InNa3O2 in Pmmm, neutral vacancy on the Na sublattice (V_Na) (12-fold site), 24-atom cell, from the pure elements by MACE-MPA-0 (machine-learned potential) -> defect formation energy 1.6 eV
KAuS in Cmcm, N dopant on a S site (N_S), 1 in 8 by DFT-r2SCAN -> lattice constant a 6.263 Å, lattice parameter b 7.621 Å, c-axis lattice parameter 6.856 Å, average of the 2 shortest interatomic distances from the doping site 2.002 Å, change in cell volume per atom -1.121 %
B1 BaS, (110) slab, 11.2 Å film by DFT-PBEsol -> ionization potential (IP) 3.7 eV [experiment: BaS (cubic, Fm-3m): ionisation energy = 4.9 eV (298 K, photoelectric threshold)]
InAuAl2P4 in Pmm2, neutral P vacancy (next to 2 Al and 2 Au), 32-atom cell by DFT-PBEsol -> near-Fermi-level density of states (DOS, window half-width ≈ 0.4 eV) 0.255 states/eV per atom